Simulation summary

the gas-phase dissociative ionization e⁻ + InMe(OMe) → InMe + OCH3⁺ (rearranged) + 2 e⁻ was studied in ωB97M-V//ωB97X-D3(BJ) (remark: not checked against measurements), where its thermochemical threshold energy at 0 K equals 8.97 eV.
the ionizing collision of an electron with a free Co(O)H molecule producing CoO + H⁺ + 2e was studied in ωB97M-V//ωB97X-D3(BJ) (remark: not checked against measurements), where its thermochemical threshold energy at 0 K equals 15.87 eV.